Computed values

alpha-Al2O3, Ta(Al) defect, lowest-energy configuration for each charge state by r2SCAN meta-GGA (remark: not checked against measurements) => lowest principal value of the elastic dipole (positive if it expands the crystal) (charge +2, Fermi level at the valence band top) 10.5 eV, middle principal value of the elastic dipole (positive if it expands the crystal) (charge +2, Fermi level at the valence band top) 10.5 eV, highest principal value of the elastic dipole (positive if it expands the crystal) (charge +2, Fermi level at the valence band top) 26.2 eV